DFT results

Compound, Space group, System, Functional, Remark, Calculated bandgap energy [eV]
KInS2, Pna21, +1% biaxial strain in the (100) plane, revPBE0, -, 3.8
ZrHfCu, P4/nmm, -, EV93, -, 0.0
Nb2SSeTe2, P3m1, +1% biaxial strain in the (0001) plane, LDA, -, 0.0
Hg8Mn3Nb, P3m1, at 10 GPa, PBEsol, -, 0.0
Pb4SSeTe2, P2/m, -, PBEsol, -, 0.4
Pt5SbSn, P4/mmm, at 12 GPa, HSE06, -, 0.0
NiRuSi3W, R3m, -, r²SCAN, -, 0.2
B2BaBe2F2MgO6, P-3, -, HSE06, -, 8.2
C2H12F6N6Ti, C2/m, "+2.4% biaxial strain in the (001) plane, other dimensions held", r2SCAN+D3(BJ), -, 3.5
Al4Nb, I4/m, -, r2SCAN+D3(BJ)-ATM+SOC, -, 0.0
Ni2RhSn, P4/mmm, -, PBEsol, -, 0.0
AsLa3OS2, C2/m, -, r²SCAN, -, 0.6
MgGa2SiAs4, Ama2, -, LC-ωPBE, -, 5.3
Ca2O4Ru, Cmce, at 16 GPa, HSE06, -, 0.0
FePdRh, P4/nmm, -, LDA, -, 0.0
Mg6SeS2Te3, P31m, +1% biaxial strain in the (0001) plane, HSE06, -, 2.5
AlGaInP3, P3m1, on the lattice of InGaAlAs3, PBE0, -, 2.0
C2I4O2Pt2, C2/c, at 2 GPa, HSE06+D3, -, 2.5
ordered Hg0.4Zn0.6S, R3m, -3% uniaxial strain along [1-100], LDA, -, 0.4
N2Pt, Pa-3, "+1.5% uniaxial strain along [001], other dimensions held", PBEsol, -, 1.4
Au5Mo, P2/m, -1.6% biaxial strain in the (001) plane, PBEsol+DMFT, -, 0.0
Al3Ni2Pt, P3m1, -1% biaxial strain in the (10-10) plane, HSE06, -, 0.0
In3Pt2, P-3m1, -1.5% uniaxial strain along [0001], HSE06, -, 0.0
TaNi4Al5, P4/mmm, -, HSE12s, -, 0.0
CaCl6Cu, R-3, -, PBEsol, -, 0.0
B2GaNP2, P3m1, -, HISS, -, 2.4
Ge2IrNi2Ti, P4mm, -, HSE12s, -, 0.0
Ni2Si2W, I4/mmm, -, TM, -, 0.0
CrWZr10, P-1, -0.8% biaxial strain in the (001) plane, r²SCAN, -, 0.0
Cr4Hf2MoTa, Pmmm, -, LAK, -, 0.0
Al3As2BN2, Cmm2, -, HSE06, -, 0.0
CuF6Y, R-3m, -, PBEsol, doubtful, 0.3